We ran DFT-HSE06 on the Mg interstitial ($\mathrm{Mg_{i}}$) in GaAl$_{3}$P$_{4}$ (P$\bar{4}$3m, #215) (an ordered alloy) and found that its distance from the Mg atom to its nearest neighbour, P (charge +2) is 2.42 Å and its distance from the Mg atom to its nearest neighbour, P (charge 0) is 2.41 Å.